Task: estimate the PBEsol on HSE06 geometries result for a nearest-neighbor H_i–Va_Al pair in corundum (Al2O3) (charge -1, spin 1/2, about C1 symmetry, nucleus: Al with 6 O at 1.85 to 1.97 Å, 3.99 Å from the atom with the most spin).
Answer: ²⁷Al C_Q 2.34 MHz and spin density integrated over the atom's Voronoi cell 0.006 electrons

Q: What does hybrid DFT (HSE06) give for P on N's site in wurtzite AlN in P63mc (charge +3, spin 1/2, about C1 symmetry, nucleus: Al with 3 N at 1.82 to 1.87 Å and 1 P at 2.22 Å, 2.22 Å from the atom with the most spin) (remark: a lower, rearranged state exists)?
A: The ²⁷Al C_Q is 11.0 MHz, the EFG asymmetry (V_xx − V_yy)/V_zz is 0.28, the spin density integrated over the atom's Voronoi cell is 0.001 electrons, the integrated s spin density inside the atomic PAW sphere is -0.002 electrons, the l = 1 component of the spin population in the atom's PAW sphere is -0.003 electrons and the d-orbital spin population in the atom's PAW sphere is 0.001 electrons.